{"formula": "orthorhombic palladium diselenide", "case": "holes", "xc": "HSE06+SOC", "Seebeck coefficient S at T = 600 K and doping concentration 1e+18 cm⁻³ [μV/K]": 418, "Seebeck coefficient S at T = 600 K and doping concentration 1e+19 cm⁻³ [μV/K]": 384, "Seebeck coefficient S at T = 600 K and doping concentration 1e+20 cm⁻³ [μV/K]": 193, "Seebeck coefficient S at T = 600 K and doping concentration 1e+21 cm⁻³ [μV/K]": 47}
{"formula": "rhombohedral BTe", "sg": "R-3m", "case": "for T = 300 K", "xc": "r²SCAN+rVV10", "phonon thermal conductivity [W/m-K]": 52, "monoisotopic lattice thermal conductivity [W/m-K]": 81, "lattice thermal conductivity κL for 100 nm grains [W/m-K]": 20, "lattice thermal diffusivity αL [mm²/s]": 34, "volumetric specific heat at constant volume [MJ/(m³ K)]": 1.53, "anharmonic linewidth/frequency (heat-capacity-weighted, %)": 0.32}
{"formula": "kieserite-type MgSeO4·H2O", "sg": "C2/c", "case": "holes", "xc": "r²SCAN+SOC", "Seebeck coefficient S at T = 900 K and doping concentration 1e+18 cm⁻³ [μV/K]": 830, "Seebeck coefficient S at T = 900 K and doping concentration 1e+19 cm⁻³ [μV/K]": 632, "Seebeck coefficient S at T = 900 K and doping concentration 1e+20 cm⁻³ [μV/K]": 434, "Seebeck coefficient S at T = 900 K and doping concentration 1e+21 cm⁻³ [μV/K]": 241}
{"formula": "Mg2SiSe4", "sg": "I-42m", "xc": "r²SCAN+rVV10 and r²SCAN", "Fröhlich coupling constant α for electrons": 1.47, "electron polaron binding energy Ep [meV]": 54, "conduction-band polaron mass [m_e]": 1.2, "mean longitudinal optical phonon energy [meV]": 36}
{"formula": "tetragonal ZrCoSbO6", "sg": "P4_2nm", "xc": "r²SCAN+U and HSE06", "static dielectric constant κ": 31.7}
{"formula": "monoclinic NbRhO4", "sg": "P2/c", "xc": "r2SCAN meta-GGA", "one-dimensional rms displacement of Rh atoms at 298 K [Å]": 0.054, "one-dimensional rms displacement of Nb atoms at 298 K [Å]": 0.063, "one-dimensional rms displacement of O atoms at 298 K [Å]": 0.072}
{"formula": "monoclinic TiMg3BaN4", "sg": "Cm", "xc": "r2SCAN meta-GGA", "cv at 298 K [J/(g K)]": 0.542}
{"formula": "WO(P2O7)", "sg": "Pnma", "case": "electrons", "xc": "HSE06+SOC", "Seebeck coefficient S at room temperature and doping concentration 1e+18 cm⁻³ [μV/K]": -708, "Seebeck coefficient S at room temperature and doping concentration 1e+19 cm⁻³ [μV/K]": -510, "Seebeck coefficient S at room temperature and doping concentration 1e+20 cm⁻³ [μV/K]": -313, "Seebeck coefficient S at room temperature and doping concentration 1e+21 cm⁻³ [μV/K]": -121}